Simulation summary

t-zirconia, interstitial Co atom by DD-RSH-CAM (remark: further charges may be stable) -> ZPL energy for hole capture by the +1 charge state 4.80 eV, relaxation energy E<sub>rel</sub> (hole capture, initial charge +1) 1.00 eV, average vibrational quantum for hole capture by a center of charge +1 64 meV, lower bound on the HR factor for hole capture at charge +1 15.5, ΔE<sub>b</sub> (classical, nonradiative hole capture, q = +1) 3.64 eV, emission peak energy for radiative hole capture in charge state +1 3.81 eV